First-principles data

formula  space group  system  functional  remark  result
MgScRhPt  F4̄3m, No. 216  -  DFT-LDA  doubtful: it includes the strain energy of another functional's geometry  E_f -0.94 eV atom⁻¹
IrAl₂  P31m, No. 157  Sn_{Al} (13-fold site), 1 of 36 replaced  r2SCAN+D3(BJ)+SOC  doubtful: it includes the strain energy of another functional's geometry  substitutional energy 1.49 eV
AgGaP2Se6  P-31c  sheet, 2 layers  r2SCAN+D3(BJ)  -  electron affinity χ 4.51 eV
Zr₂S₃  R3̄, No. 148  v_{Zr}× (site 1 of 3), in the zirconium-rich limit, using a cell of 40 atoms  r2SCAN+SOC  doubtful: it includes the strain energy of another functional's geometry  E_f 2.16 eV
NaCuBrI(112̄0)  P3m1, No. 156  6.5 Å thick film  DFT (PBEsol)  -  calculated minimum direct band gap 2.465 eV
Ag₃CuIn  Pnma, No. 62  -  HSE06 hybrid DFT  -  calculated band gap 0.00 eV
Zr4InN2  Cmcm  Ga substituting for In, 1 in 4  r2SCAN meta-GGA  -  lattice constant a 3.423 Å; b lattice parameter 11.35 Å; lattice constant c 11.77 Å; avg. dopant–NN distance (6 neighbors) 2.808 Å; per-atom volume change ΔV/V0 -1.326 %
InGa₃Te₂Se₂  Cm, No. 8  -  SevenNet-l3i5+D3(BJ) (machine-learned potential)  -  volume 28.9 Å³ per atom
Ta₄Mo  -  film, in (001) orientation,, approximately 8 Å thick, {100} in cubic notation, with vanadium replacing the outermost tantalum  DFT (PBEsol)  -  D(E) averaged from about 0.2 eV below to about 0.2 eV above EF 1.031 states/eV per atom
BaRh₂In₉  P6/mmm, No. 191  Pd_{Rh}, 1 of 4 replaced  MS-B86bl  -  D(E) averaged from about 0.4 eV below to about 0.4 eV above EF 0.329 states/eV per atom
WPt₆Ni  P4/mmm, No. 123  -  MACE-MPA-0 (machine-learned potential)  -  volume 15.1 Å³ per atom
Sc2Ge2Se5  Cm  -  HSE06 hybrid DFT  -  calculated band gap 1.44 eV
KAsSeO6  P312  (11-20) surface, 4.8 Å film  SevenNet-0 (machine-learned potential)  -  E_surf 0.30 J/m2
Ba₃Al₂Ge₄(010)  C2/m, No. 12  4.3 Å thick film  DFT (PBEsol)  -  mean nearest-neighbour distance 2.785 Å; film thickness measured between the outermost atomic centers 3.178 Å; shortest interatomic distance 2.527 Å
Nb2RhCo2  P4/mbm  (100) surface, 10.1 Å film  HSEsol  -  D(E) averaged from about 0.2 eV below to about 0.2 eV above EF 0.581 states/eV per atom
Zr₂TiO₆(100)  P4₂/mnm, No. 136  9.5 Å thick film  HISS+SOC  -  ionisation energy 9.29 eV
TiRuIrSn  I4̄m2, No. 119  -  optB88-vdW  -  D(E) averaged from about 0.4 eV below to about 0.4 eV above EF 0.369 states/eV per atom
Mg₅Rh₆Si(010)  Cmmm, No. 65  6.4 Å thick film  DFT (PBEsol)  doubtful  D(E) averaged from about 0.2 eV below to about 0.2 eV above EF 0.840 states/eV per atom
Sb₄S₂SeTe₃  Cm, No. 8  two-dimensional structure, thickness 1 layer  HSE06+D3(BJ)  -  calculated band gap 1.30 eV
ZrRhAs  Pnma  Cu substituting for Rh, 12.5% Cu  DFT-LDA  -  D(E) averaged from about 0.4 eV below to about 0.4 eV above EF 0.410 states/eV per atom
wurtzite-stannite Cu2CdGeS4  Pmn21  Br substituting for S (site 2 of 3), 1 in 16  DFT (PBEsol)  -  substitutional energy 0.99 eV
V₄Co₅(100)  I4/mmm, No. 139  7.6 Å thick film  r2SCAN meta-GGA  -  mean nearest-neighbour distance 2.359 Å; film thickness measured between the outermost atomic centers 6.602 Å; shortest interatomic distance 2.331 Å
Os2SiGe  P21  -  HSEsol  -  calculated band gap 0.98 eV
Mg₂CdHgSe₄  I4̄2m, No. 121  Ga_{Hg}, 1 of 4 replaced  DFT (PBEsol)  -  substitutional energy 0.07 eV